Simulation summary

When SiHI₂ adsorbed on Ni-terminated δ-Ni₂Si(100) (axes b < a < c) precovered with 2.9 PF₃ per nm² (periodic surface cell of 1.05 square nanometres) is calculated with optB88-vdW//rev-vdW-DF2 (remark: the same calculation in rev-vdW-DF2 missed its lab check on clean surfaces; the layer rearranges into a higher form than its reference, and a lower one may exist; an adsorbed state may be short-lived), the adsorption energy penalty vs. the clean surface (positive = weaker binding) is 0.27 eV.
When SiHI2 adsorbed on Si-terminated MnP-type RhSi(011) (axes b < a < c) precovered with 4.4 CH2CHCH2 per nm² (periodic surface cell of 1.58 square nanometres) is calculated with RPBE//rev-vdW-DF2 (remark: the same calculation in rev-vdW-DF2 missed its lab check on clean surfaces; the layer rearranges into a higher form than its reference, and a lower one may exist; an adsorbed state may be short-lived), the adsorption energy penalty vs. the clean surface (positive = weaker binding) is 1.67 eV.